O on C's site near the interface of SiO2 on the polar faces of 4H-SiC, 0.1 Å into the amorphous SiO2 from interface 2, the C face, (000-1), of 4H-SiC against SiO2, at a site bonded to 4 Si by HISS (remark: one site in one model; shallow levels aren't counted) => equilibrium defect charge at EF − EV = 0, referenced to the 4H-SiC valence band 2 e, equilibrium defect charge with EF aligned to the bottom of the conduction band of 4H-SiC 0.00 e